Computed values

compound; symmetry; system; theory; plasma energy of the free electrons [eV]
NPtV3; Pm-3m; -; r2SCAN, from the optical spectrum; 2.32
ScZrN; P-6m2; -; r2SCAN+rVV10, from the optical spectrum; 2.19
Al3Pd4Zn; P4/mmm; -; r2SCAN, from the optical spectrum; 7.55
Li2BaY4Te6; P3m1; -; r2SCAN, from the optical spectrum; 2.07
S4Sc3; C2/m; -; r2SCAN, from the optical spectrum; 3.29
Ag7Al5Ca; Imm2; -; r2SCAN, from the optical spectrum; 4.39
SrCuO3; Pm-3m; -; r2SCAN, from the optical spectrum; 4.86
CaO5Sc3; Cmcm; -; r2SCAN, from the optical spectrum; 2.36
FeCoSi4; R-3m; -; r2SCAN, from the optical spectrum; 4.83
NaSe2Zr; R-3m; -; r2SCAN, from the optical spectrum; 3.67
NbS4Te; P-1; wavelength: 633, thickness: 10; r2SCAN, from the optical spectrum; 3.36
Ag3In8Ga; C2; -; r2SCAN, from the optical spectrum; 4.83
Ag6CaGe4Mg2O12; C2/m; -; r2SCAN, from the optical spectrum; 3.60
NOsV3; Pm-3m; -; r2SCAN, from the optical spectrum; 3.98
Bi2In2Sn3; Pnnm; -; r2SCAN+rVV10, from the optical spectrum; 5.25
Al3Ni2Si; P-4m2; -; r2SCAN, from the optical spectrum; 6.90